DFT results

crystal	symmetry	system	theory	remark	formation energy [eV/atom]
CsKTl₂Pb₂	#99	-	r²SCAN	-	-0.22
Cu₂C₂N₂SeS	#156	2/2 superlattice	MACE-MPA-0 (machine-learned potential)	-	0.13
AgPO₂	#6	-	RPA@r2SCAN	-	-1.13
TiPtPdAu	#119	-	GGA-PBEsol	-	-0.67
MgPt₂In	#123	-	TM	doubtful: it includes the strain energy of another functional's geometry	-0.66
Ba₂Sr₃Pd	#71	-	r²SCAN	-	-0.23
L12 Ag₃In	-	-	MACE-MPA-0 (machine-learned potential)	-	-0.05
LuScMn2Ru2Si2Ge2	P2	2 + 2 superlattice	HSE	doubtful: it includes the strain energy of another functional's geometry	-0.65